DFT results

CuMnVS4 in #74 / r²SCAN (remark: metallic, and in good metals electrons carry most of the heat) / ratio of bulk to shear moduli (K/G) 2.29 / longitudinal sound velocity vL 5.97 km s⁻¹ / transverse sound velocity 3.14 km s⁻¹ / mean acoustic wave velocity 3.51 km s⁻¹ / Debye temperature TD 405 K / amorphous limit of the lattice thermal conductivity 1.0 W/(m K)